Simulation summary

| Compound | Case | Theory | Remark | Log10 of the equilibrium fractional coverage by the intact molecule, ignoring reactions (250 °C) |
|---|---|---|---|---|
| a-SiO2 slab with 4.1 surface OH per nm² | (cyclopentadienyl)trimethoxohafnium adsorbed on a full inhibitor layer of acetic acid (bound by AcOH + OH* → C2H3O2* + H2O; 3.4 per nm²), in-plane cell area 1.45 nm², pressure of the gas 10 Pa | transition-state theory on ωB97M-V//r²SCAN+rVV10 | not checked against measurements; one patch of a glass that a learned potential made; the slab has a lower form; with estimated vibrations | -10.8 |